First-principles data

Ca3TbAlTi3O12 (001) in Ibca, #73
functional: r2SCAN meta-GGA
surface energy: 1.29 J/m2

Sr2RhO5 in Pnma, #62, transition: Néel
functional: HSE06 fit to orders
remark: from a doubtful fit
Curie-Weiss temperature by the fit to orders in HSE06: 41 K

Mn3B in Pnma, #62, double counting: fixed, bands: r2scan, kelvin: 600
functional: r2SCAN+DMFT at 600 K with a fixed double counting, paramagnetic
paramagnet's gap by DMFT: 0.0 eV
lasting local moment by DMFT: 1.82 μB
largest instantaneous local moment along one axis by DMFT: 2.62 μB

ScMn3Si in Pnma
functional: r2SCAN meta-GGA
largest atomic moment: 3.71 μB
magnetisation: 0.00 T
size of the spin polarisation at Fermi level: 0.00 %
lead of parallel spins over the best other order: -174 meV per magnetic atom

Mo3Fe10Al20Si6 in I4/mmm, #139
functional: r2SCAN meta-GGA
net magnetic moment: 0.00 μB/atom

Nb6BeSn (210) in Pm-3, #200
functional: r2SCAN meta-GGA
surface energy: 1.84 J/m2

PdGa2O5 in Pnnm
functional: r2SCAN meta-GGA
density: 5.30 g/cm³
energy above competing phases: 77 meV/atom
cohesive energy: 4.39 eV/atom

GeBO3 in C2, #5
functional: r2SCAN meta-GGA
theoretical band gap: 5.24 eV

Ni3BiN in P3, #143
functional: r2SCAN+rVV10
net magnetic moment: 0.00 μB/atom

YAu3P2 in C2/m, #12
functional: r2SCAN+rVV10
formation energy: -0.36 eV/atom

NiPo in P4/nmm
functional: r2SCAN+rVV10
density: 9.89 g/cm³
cohesive energy: 3.62 eV/atom
states at Fermi level: 0.60 per eV per atom

KCrTe2 in Fd-3m, #227
functional: r2SCAN+rVV10
net magnetic moment: 0.75 μB/atom

Nb4As3 in Cmcm, (130) surface
functional: r2SCAN meta-GGA
surface energy: 1.65 J/m2

Tl2BaTe2O8 in R-3m
functional: HSE06 hybrid DFT
theoretical least direct gap: 3.71 eV

PtO(OH)2 in P2_12_12_1, #19
functional: r2SCAN meta-GGA
bulk modulus: 87 GPa

Ta12B2N5 in Cm, #8
functional: r2SCAN meta-GGA
volume: 12.9 Å³/atom

Cu2MgSiTeSe3 in Cm, #8
functional: r2SCAN meta-GGA
bulk modulus: 62 GPa

ScNiCuGa in F-43m, #216
functional: revTPSS
net magnetic moment: 0.00 μB/atom

OsNbO4 in P2_12_12, #18
functional: r2SCAN meta-GGA
largest atomic moment: 0.43 μB
magnetisation: 0.00 T
lead of parallel spins over the best other order: -31 meV per magnetic atom

CaY2O4 in Fd-3m
functional: r2SCANh
formation energy: -3.64 eV/atom

Y2In3N5 in R3m, #160
functional: r2SCAN meta-GGA
theoretical band gap: 0.00 eV

YZr4O9 in P1
functional: r2SCAN meta-GGA
density: 5.77 g/cm³
energy above competing phases: 83 meV/atom
cohesive energy: 7.39 eV/atom

La2AcMnPO3Te in P4/nmm, transition: Néel
functional: HSE06 fit to orders, Monte Carlo
Néel temperature by the fit to orders in HSE06: 327 K

Ti5Co2Pd13 in P4/mmm, #123
functional: r2SCAN meta-GGA
remark: the magnetic order is undecided
largest atomic moment: 1.66 μB
magnetisation: 0.00 T
size of the spin polarisation at Fermi level: 0.00 %
lead of parallel spins over the best other order: 0.0 meV per magnetic atom

Cu3AlO6 in Pmma, #51
functional: r2SCAN meta-GGA
volume: 9.7 Å³/atom

BaMn4As2Te2 in I4/mmm, #139
functional: r2SCAN+rVV10
density: 5.56 g/cm³
cohesive energy: 3.82 eV/atom

Cr2O3 in R32
functional: r2SCAN+U
formation energy: -2.34 eV/atom
measured: Cr2O3 (eskolaite, R-3c): formation enthalpy = -272.4 kcal/mol (298 K)

HfMnB4 in Cmmm, #65
functional: r2SCAN+DMFT at 600 K with a fixed double counting, paramagnetic
paramagnet's gap by DMFT: 0.0 eV
mass enhancement by DMFT: 1.29
electronic heat capacity coefficient γ by DMFT, per formula unit: 6.8 mJ/(mol K²)
largest instantaneous local moment along one axis by DMFT: 1.80 μB
lasting local moment by DMFT: 0.30 μB

CuSiO3 in P-1, #2
functional: r2SCAN+U+rVV10
density: 4.22 g/cm³
energy above competing phases: 39 meV/atom

MnFeO3 in P-1, #2
functional: r2SCAN+U
density: 5.17 g/cm³
energy above competing phases: 24 meV/atom
measured: MnFeO3 (bixbyite, Ia-3): density = 5.032 g/cm³ (X-ray)

ZrMo2O6 in Pnnm
functional: r2SCAN meta-GGA
net magnetic moment: 0.00 μB/atom

montroseite VO(OH)
functional: r2SCAN+U
density: 3.96 g/cm³
measured: density = 4 g/cm³ (montroseite)